Calculated properties

## amorphous SiO$_{2}$ with 4.1 OH per 100 Å² of surface, reaction O-[C5H15N2Si]* + MoCl5 → O-MoCl4* + [C5H15N2Si]Cl at a full inhibitor layer of tris(dimethylamino)(methyl)silane (bound by SiMe(NMe2)3 + H* → SiC5H15N2* + C2H7N; 1.4 per nm²), supercell area 1.45 nm², p$_{gas}$ = 10 Pa
transition-state theory on r2SCAN+rVV10 results
remark: not checked against measurements; one patch of a glass that a learned potential made; the adsorbed precursor is ionized, so this holds only at about one per cell; the slab has a lower form; with estimated vibrations
lg(r$_{net}$ / s⁻¹) per site, competing pathways excluded, T = 250 °C: -11.6
lg(r$_{net}$ / s⁻¹) per site, competing pathways excluded, T = 400 °C: -9.1
lg(r$_{net}$ / s⁻¹) per site, competing pathways excluded, T = 550 °C: -7.5

## amorphous Al2O3 with 7.2 OH per nm², reaction GeCl4 → GeCl3* + Cl*, 1.11 nm² cell, gas at 10 Pa
transition-state theory on r2SCAN+rVV10 results
remark: this method missed its lab check on sticking probabilities; a lower path may exist; a product has no bond to the surface, and might desorb; includes a surface proton's move; one patch of a glass that a learned potential made; the product can fall back, so it assumes a further step that takes 1 s; the saddle may be that of another motion; the slab has a lower form; with estimated vibrations
lg(r$_{net}$ / s⁻¹) per site, competing pathways excluded, T = 150 °C: -0.9
lg(r$_{net}$ / s⁻¹) per site, competing pathways excluded, T = 250 °C: -3.1
lg(r$_{net}$ / s⁻¹) per site, competing pathways excluded, T = 350 °C: -4.8
lg(r$_{net}$ / s⁻¹) per site, competing pathways excluded, T = 450 °C: -6.0

## clean TiN (100) facet, reaction HfCp2Me2 → Hf(C5H5)Me2* + C5H5* (HfCp2Me2 = bis(cyclopentadienyl)dimethylhafnium), supercell area 1.16 nm², p$_{gas}$ = 10 Pa
transition-state theory on rev-vdW-DF2//r2SCAN+rVV10 results
remark: this method missed its lab check on sticking probabilities; the product can fall back, so it assumes a further step that takes 1 s
lg(r$_{net}$ / s⁻¹) per site, competing pathways excluded, T = 150 °C: -8.7
lg(r$_{net}$ / s⁻¹) per site, competing pathways excluded, T = 250 °C: -7.7
lg(r$_{net}$ / s⁻¹) per site, competing pathways excluded, T = 350 °C: -8.4
lg(r$_{net}$ / s⁻¹) per site, competing pathways excluded, T = 450 °C: -9.1

## bare (0001) face of ruthenium, reaction Ru(EtCp)2 → C14H17Ru* + H* (by C-H scission; Ru(EtCp)2 = bis(ethylcyclopentadienyl)ruthenium) at a full inhibitor layer of 1,2-ethanedithiol (bound by ethanedithiol → C2H5S2* + ½ H2; 3.2 per nm²), less one molecule per cell,, supercell area 1.57 nm², p$_{gas}$ = 10 Pa
transition-state theory on rev-vdW-DF2//r2SCAN+rVV10 results
remark: not checked against measurements; assumes that the H is carried off; with estimated vibrations
lg(r$_{net}$ / s⁻¹) per site, competing pathways excluded, T = 150 °C: 4.2
lg(r$_{net}$ / s⁻¹) per site, competing pathways excluded, T = 250 °C: 4.0
lg(r$_{net}$ / s⁻¹) per site, competing pathways excluded, T = 350 °C: 3.6

## Si(100)-(2×1), with one H on each dimer atom, reaction Si-H* + SiCl4 → Si-Cl* + SiHCl3, 1.18 nm² cell, gas at 10 Pa
transition-state theory on r2SCAN+rVV10 results
remark: this method missed its lab check on sticking probabilities
lg(r$_{net}$ / s⁻¹) per site, competing pathways excluded, T = 150 °C: -16.7
lg(r$_{net}$ / s⁻¹) per site, competing pathways excluded, T = 250 °C: -13.4
lg(r$_{net}$ / s⁻¹) per site, competing pathways excluded, T = 350 °C: -11.2
lg(r$_{net}$ / s⁻¹) per site, competing pathways excluded, T = 450 °C: -9.6

## 4H-SiC(0001):H (one Si–H bond per topmost Si), reaction Si-H* + BuSH → Si-SBu* + H2 (BuSH = butanethiol), supercell area 0.98 nm², p$_{gas}$ = 10 Pa
transition-state theory on r2SCAN+rVV10 results
remark: this method missed its lab check on sticking probabilities; on the hexagonally stacked one of this polytype's two terraces
lg(r$_{net}$ / s⁻¹) per site, competing pathways excluded, T = 150 °C: -22.2
lg(r$_{net}$ / s⁻¹) per site, competing pathways excluded, T = 250 °C: -18.0
lg(r$_{net}$ / s⁻¹) per site, competing pathways excluded, T = 350 °C: -15.2
lg(r$_{net}$ / s⁻¹) per site, competing pathways excluded, T = 450 °C: -13.2

## disordered RuO$_{2}$/Ru(0001) with 3.8 OH nm⁻², a stand-in for ruthenium's native oxide, reaction O-H* + Hf(NMe2)4 → O-Hf(NMe2)3* + HNMe2 (Hf(NMe2)4 = tetrakis(dimethylamido)hafnium) at a full inhibitor layer of acetic acid (bound by AcOH + OH* → C2H3O2* + H2O; 3.8 per nm²), less one molecule per cell,, supercell area 1.57 nm², p$_{gas}$ = 10 Pa
transition-state theory on r2SCAN+rVV10 results
remark: not checked against measurements; from a constrained structure, not a true saddle; one patch of a glass that a learned potential made; other bonds change too; the reference layer relaxed to a lower form; with estimated vibrations
lg(r$_{net}$ / s⁻¹) per site, competing pathways excluded, T = 150 °C: 4.1
lg(r$_{net}$ / s⁻¹) per site, competing pathways excluded, T = 250 °C: 4.1
lg(r$_{net}$ / s⁻¹) per site, competing pathways excluded, T = 350 °C: 4.0

## non-crystalline Si$_{3}$N$_{4}$ with 4.3 surface NH$_{2}$ and 4.3 surface NH per square nanometer, reaction [C7H5O2]* + MoCl5 → Cl* + [C7H5O2]MoCl4 at a full inhibitor layer of benzoic acid (bound by PhCOOH + NH2* → C7H5O2* + NH3; 4.3 per nm²), supercell area 1.16 nm², p$_{gas}$ = 10 Pa
transition-state theory on optB88-vdW//r2SCAN+rVV10 results
remark: not checked against measurements; from a constrained structure, not a true saddle; its edge-sharing tetrahedra may be unusually reactive; one patch of a glass that a learned potential made; the final products' energy is unknown; the slab has a lower form; with estimated vibrations
lg(r$_{net}$ / s⁻¹) per site, competing pathways excluded, T = 250 °C: -36.0
lg(r$_{net}$ / s⁻¹) per site, competing pathways excluded, T = 400 °C: -28.4
lg(r$_{net}$ / s⁻¹) per site, competing pathways excluded, T = 550 °C: -23.6

## a-MoO$_{3}$ surface (4.1 OH nm⁻²) representing the native oxide of molybdenum, reaction O-H* + HfCl4 → O-HfCl3* + HCl at a full inhibitor layer of (dimethylamino)trimethylsilane (bound by SiMe3(NMe2) + H* → SiC3H9* + C2H7N; 2.7 per nm²), supercell area 1.46 nm², p$_{gas}$ = 10 Pa
transition-state theory on rev-vdW-DF2//r2SCAN+rVV10 results
remark: not checked against measurements; a surface atom is drawn up, over an unknown barrier; from a constrained structure, not a true saddle; one patch of a glass that a learned potential made; the products lie above the transition state; with estimated vibrations
lg(r$_{net}$ / s⁻¹) per site, competing pathways excluded, T = 150 °C: -0.9
lg(r$_{net}$ / s⁻¹) per site, competing pathways excluded, T = 250 °C: -0.3
lg(r$_{net}$ / s⁻¹) per site, competing pathways excluded, T = 350 °C: 0.2

## bare (110) face of tungsten, reaction Mo(MeCp)(CO)2(NO) → Mo(MeCp)(CO)(NO)* + CO* (Mo(MeCp)(CO)2(NO) = dicarbonyl(methylcyclopentadienyl)(nitrosyl)molybdenum) at a full inhibitor layer of acetylacetone (enol) (bound by Hacac → C5H7O2* + ½ H2; 2.7 per nm²), supercell area 1.48 nm², p$_{gas}$ = 10 Pa
transition-state theory on r2SCAN+rVV10 results
remark: not checked against measurements; from a constrained structure, not a true saddle; the final products' energy is unknown; the top may be a constrained point on the way into the layer; with estimated vibrations
lg(r$_{net}$ / s⁻¹) per site, competing pathways excluded, T = 150 °C: -26.7
lg(r$_{net}$ / s⁻¹) per site, competing pathways excluded, T = 250 °C: -22.6
lg(r$_{net}$ / s⁻¹) per site, competing pathways excluded, T = 350 °C: -19.8

## bare (111) face of copper, reaction Ru(tmm)(CO)3 → Ru(tmm)(CO)2* + CO* (Ru(tmm)(CO)3 = tricarbonyl(trimethylenemethane)ruthenium) at a full inhibitor layer of ethanethiol (bound by EtSH → C2H5S* + ½ H2; 6.1 per nm²), less one molecule per cell,, supercell area 1.48 nm², p$_{gas}$ = 10 Pa
transition-state theory on rev-vdW-DF2//r2SCAN+rVV10 results
remark: not checked against measurements; a surface atom is drawn up, over an unknown barrier; from a constrained structure, not a true saddle; the product can fall back, so it assumes a further step that takes 1 s; with estimated vibrations
lg(r$_{net}$ / s⁻¹) per site, competing pathways excluded, T = 150 °C: -25.5
lg(r$_{net}$ / s⁻¹) per site, competing pathways excluded, T = 250 °C: -23.2
lg(r$_{net}$ / s⁻¹) per site, competing pathways excluded, T = 350 °C: -21.5

## amorphous TiO2 with 4.1 OH per nm², reaction O-H* + HfCl4 → O-HfCl3* + HCl at a full inhibitor layer of butylphosphonic acid (bound by BuPO3H2 + OH* → PC4H10O3* + H2O; 3.4 per nm²), 1.46 nm² cell, gas at 10 Pa
transition-state theory on rev-vdW-DF2//r2SCAN+rVV10 results
remark: not checked against measurements; a surface atom is drawn up, over an unknown barrier; from a constrained structure, not a true saddle; one patch of a glass that a learned potential made; other bonds change too; with estimated vibrations
lg(r$_{net}$ / s⁻¹) per site, competing pathways excluded, T = 150 °C: -24.0
lg(r$_{net}$ / s⁻¹) per site, competing pathways excluded, T = 250 °C: -17.5
lg(r$_{net}$ / s⁻¹) per site, competing pathways excluded, T = 350 °C: -14.6

## amorphous WO$_{3}$ slab with a surface OH density of 4.1 per nm², modeling the native oxide on tungsten, reaction MoO2Br2 → MoO2Br* + Br*, supercell area 1.46 nm², p$_{gas}$ = 10 Pa
transition-state theory on r2SCAN+rVV10 results
remark: this method missed its lab check on sticking probabilities; a lower path may exist; a structure isn't fully relaxed; one patch of a glass that a learned potential made; the product can fall back, so it assumes a further step that takes 1 s; the saddle may be that of another motion; with estimated vibrations
lg(r$_{net}$ / s⁻¹) per site, competing pathways excluded, T = 150 °C: -6.9
lg(r$_{net}$ / s⁻¹) per site, competing pathways excluded, T = 250 °C: -8.4
lg(r$_{net}$ / s⁻¹) per site, competing pathways excluded, T = 350 °C: -9.3
lg(r$_{net}$ / s⁻¹) per site, competing pathways excluded, T = 450 °C: -10.0

## amorphous HfO$_{2}$ with 6.7 OH per 100 Å² of surface, reaction O-H* + Hf(NMe2)4 → O-Hf(NMe2)3* + HNMe2 (Hf(NMe2)4 = tetrakis(dimethylamido)hafnium) at a full inhibitor layer of methanesulfonic acid (bound by MeSO3H + OH* → CH3SO3* + H2O; 4.2 per nm²), less one molecule per cell,, supercell area 1.19 nm², p$_{gas}$ = 10 Pa
transition-state theory on optB88-vdW//r2SCAN+rVV10 results
remark: not checked against measurements; an unconfirmed saddle; one patch of a glass that a learned potential made; the reference layer relaxed to a lower form; the separated products may be too high; with estimated vibrations
lg(r$_{net}$ / s⁻¹) per site, competing pathways excluded, T = 150 °C: -0.3
lg(r$_{net}$ / s⁻¹) per site, competing pathways excluded, T = 250 °C: -1.6
lg(r$_{net}$ / s⁻¹) per site, competing pathways excluded, T = 350 °C: -2.6

## bare (111) face of platinum, reaction [C5H14NSi]* + Hf(NMe2)4 → NMe2* + [C5H14NSi]Hf(NMe2)3* (Hf(NMe2)4 = tetrakis(dimethylamido)hafnium) at a full inhibitor layer of (dimethylamino)trimethylsilane (bound by SiMe3(NMe2) → SiC5H14N* + ½ H2; 1.8 per nm²), supercell area 1.67 nm², p$_{gas}$ = 10 Pa
transition-state theory on rev-vdW-DF2//r2SCAN+rVV10 results
remark: not checked against measurements; the product can fall back, so it assumes a further step that takes 1 s; with estimated vibrations
lg(r$_{net}$ / s⁻¹) per site, competing pathways excluded, T = 150 °C: -24.2
lg(r$_{net}$ / s⁻¹) per site, competing pathways excluded, T = 250 °C: -23.1
lg(r$_{net}$ / s⁻¹) per site, competing pathways excluded, T = 350 °C: -22.3

## bare Mo(110), reaction MoO2Cl2 → MoO2Cl* + Cl* at a full inhibitor layer of benzaldehyde (bound by benzaldehyde → C7H5O* + ½ H2; 2.0 per nm²), 1.54 nm² cell, gas at 10 Pa
transition-state theory on optB88-vdW//r2SCAN+rVV10 results
remark: not checked against measurements; the inhibitors move aside, over an unknown barrier; the product can fall back, so it assumes a further step that takes 1 s; with estimated vibrations
lg(r$_{net}$ / s⁻¹) per site, competing pathways excluded, T = 250 °C: -8.0
lg(r$_{net}$ / s⁻¹) per site, competing pathways excluded, T = 400 °C: -6.3
lg(r$_{net}$ / s⁻¹) per site, competing pathways excluded, T = 550 °C: -6.4

## hydroxylated monoclinic ZrO$_{2}$ (-111) surface with a bridging OH density of 4.5 nm⁻², reaction [C6H5N]H* + HfCl4 → [C6H5N]HfCl3* + HCl at a full inhibitor layer of aniline (bound by aniline + OH* → C6H6N* + H2O; 2.3 per nm²), less one molecule per cell,, supercell area 1.33 nm², p$_{gas}$ = 10 Pa
transition-state theory on ωB97M-V//r2SCAN+rVV10 results
remark: not checked against measurements; a higher saddle may lie on the way; from a constrained structure, not a true saddle; with estimated vibrations
lg(r$_{net}$ / s⁻¹) per site, competing pathways excluded, T = 150 °C: -7.5
lg(r$_{net}$ / s⁻¹) per site, competing pathways excluded, T = 250 °C: -3.5
lg(r$_{net}$ / s⁻¹) per site, competing pathways excluded, T = 350 °C: -0.9

## clean (001) surface of C54-TiSi$_{2}$, reaction MoCp2H2 → MoH(C5H5)2* + H* (MoCp2H2 = bis(cyclopentadienyl)dihydridomolybdenum), supercell area 1.57 nm², p$_{gas}$ = 10 Pa
transition-state theory on optB88-vdW//r2SCAN+rVV10 results
remark: r2SCAN+rVV10 missed its lab check on sticking probabilities; a higher saddle may lie on the way; a structure isn't fully relaxed; assumes that the H is carried off; the adsorbed molecule has a nearly broken bond; the slab has a lower form
lg(r$_{net}$ / s⁻¹) per site, competing pathways excluded, T = 150 °C: 4.2
lg(r$_{net}$ / s⁻¹) per site, competing pathways excluded, T = 250 °C: 4.2
lg(r$_{net}$ / s⁻¹) per site, competing pathways excluded, T = 350 °C: 4.1
lg(r$_{net}$ / s⁻¹) per site, competing pathways excluded, T = 450 °C: 4.1

## Cu$_{2}$O(100) with 5.6 bridging OH/nm² (model of native copper oxide), reaction O-H* + Ru(tmm)(CO)3 → O-Ru(CO)3(tmm·H)* (Ru(tmm)(CO)3 = tricarbonyl(trimethylenemethane)ruthenium) at a full inhibitor layer of acetic acid (bound by AcOH + OH* → C2H3O2* + H2O; 5.6 per nm²), less one molecule per cell,, supercell area 1.43 nm², p$_{gas}$ = 10 Pa
transition-state theory on r2SCAN+rVV10 results
remark: not checked against measurements; other bonds change too; the product can fall back, so it assumes a further step that takes 1 s; with estimated vibrations
lg(r$_{net}$ / s⁻¹) per site, competing pathways excluded, T = 150 °C: -19.9
lg(r$_{net}$ / s⁻¹) per site, competing pathways excluded, T = 250 °C: -18.7
lg(r$_{net}$ / s⁻¹) per site, competing pathways excluded, T = 350 °C: -17.9